Computed values

When interstitial H in BaZnTe2O7 (space group Ama2) is calculated with r2SCAN with HSE06 band edges, the unpaired electrons (charge +1) is 0.00, the unpaired electrons (charge 0) is 1 and the unpaired electrons (charge -1) is 0.00.

When the point defect F_Se in Ag2SnSeS2 (space group Cmc21) is calculated with r2SCAN+rVV10 with HSE06 band edges, the emission width at 300 K (hole capture at charge 0) is 0.24 eV.